[DFT-PBE] (0001)-oriented Ag2Li surface (P-3m1), slab thickness = 20.5 Å: surface energy = 0.56 J/m2
[MACE-MPA-0 (machine-learned potential)] (100)-oriented NiPt2Co4 surface (C2/m), slab thickness = 8.5 Å: surface energy = 2.12 J/m2
[PET-OMAD-S (machine-learned potential)] monoclinic ZrO2 (P21/c), (001) surface, 8.0 Å film (remark: doubtful: the cells may differ in a second way, such as a distortion that only some of them made, so their differences needn't come from the stated change): surface energy = 1.44 J/m2 [experimental value: ZrO2 (monoclinic, P21/c): mean surface energy 2.9 J/m² (surface enthalpy, hydrated surface, averaged over facets, calorimetry on nanoparticles)]
[rVV10] (101)-oriented Ni2SrAs2 surface (I4/mmm), slab thickness = 3.9 Å (remark: doubtful: it includes the strain energy of another functional's geometry): surface energy = 0.80 J/m2
[DFT (LDA)] PdNiSi2 (Pmn21), (010) surface, 10.7 Å film: surface energy = 2.05 J/m2
[DFT-r2SCAN] InGa2Sb3 (Cm), (010) surface, 20.2 Å film: surface energy = 0.53 J/m2
[PET-MAD-S 1.6 (machine-learned potential)] (010)-oriented TiZrSi2 surface (Pmc2_1), slab thickness = 10.3 Å: surface energy = 2.38 J/m2
[PET-OMat-S (machine-learned potential)] (11-20)-oriented GeSiCSn surface (P3m1), slab thickness = 5.6 Å: surface energy = 0.88 J/m2
[DFT-PBEsol] (100)-oriented NiLaBN surface (P4/nmm), slab thickness = 7.5 Å (remark: doubtful: it includes the strain energy of another functional's geometry): surface energy = 1.91 J/m2
[PBEsol+D3(BJ)] argutite (GeO2), (100) slab, slab thickness = 4.4 Å (remark: doubtful: it includes the strain energy of another functional's geometry): surface energy = 1.46 J/m2
[DFT-PBEsol] Nb (Im-3m), (110) surface, 13.9 Å film: surface energy = 2.32 J/m2 [experimental value: Nb (Im-3m): mean surface energy 2.21 J/m² (at melting point, in vacuum, zero creep)]
[MACE-MPA-0+D3(BJ) (machine-learned potential)] (001)-oriented Al2Ga2SiO8 surface (C2/m), slab thickness = 14.9 Å: surface energy = 1.71 J/m2
[PET-OMat-S (machine-learned potential)] In2GaN2As (Imm2), (010) surface, 7.5 Å film: surface energy = 0.77 J/m2
[DFT (LDA)] (010)-oriented AlGaInBSb4 surface (Cm), slab thickness = 4.3 Å (remark: doubtful: it includes the strain energy of another functional's geometry): surface energy = 0.43 J/m2
[PET-OMat-S (machine-learned potential)] (11-20)-oriented rhombohedral GaLaO3 surface (R-3c), slab thickness = 8.4 Å: surface energy = 0.85 J/m2
[PBE+D4] (10-10)-oriented wurtzite BP surface, slab thickness = 16.5 Å (remark: doubtful: it includes the strain energy of another functional's geometry): surface energy = 1.93 J/m2
[DFT-PBEsol] Ca2VN3 (C2/c), (001) surface, 5.7 Å film: surface energy = 1.16 J/m2
[PET-OMat-S (machine-learned potential)] (001)-oriented pyrite-type PtP2 surface, slab thickness = 8.5 Å: surface energy = 1.31 J/m2
[DFT-PBEsol] (11-20)-oriented ZnHgTe2 surface (R3m), slab thickness = 6.7 Å: surface energy = 0.24 J/m2
[DFT-PBE] (111)-oriented fluorite-type NiSi2 surface, slab thickness = 6.2 Å (remark: doubtful: it includes the strain energy of another functional's geometry): surface energy = 1.15 J/m2
[DFT-r2SCAN] (010)-oriented Sc2GeHfO7 surface (Cm), slab thickness = 4.4 Å: surface energy = 1.41 J/m2
[PET-OMat-S (machine-learned potential)] (001)-oriented IrTiSi2 surface (P2_1/m), slab thickness = 6.0 Å: surface energy = 1.82 J/m2
[DFT-PBEsol] rock-salt NbC (Fm-3m), (001) surface, 6.7 Å film (remark: doubtful: it includes the strain energy of another functional's geometry): surface energy = 1.72 J/m2 [experimental value: NbC (Fm-3m): mean surface energy 2.35 J/m²]
[DFT-PBE] (001)-oriented FeCo surface (Imma), slab thickness = 4.0 Å: surface energy = 2.18 J/m2